Computed values

In2CO (#123) ((001) biaxial strain, ε_∥ = +2%, ε_⊥ = 0) was studied in DFT-PBE, where its near-Fermi-level density of states (DOS, window half-width ≈ 0.2 eV) equals 0.170 states/eV per atom, its Fermi-surface average of v_F equals 7.528 10⁵ m/s, its total energy per atom referenced to zero strain equals 8.712 meV/atom and its average in-plane stress (σ_xx + σ_yy)/2 (tensile > 0) equals 5.069 GPa.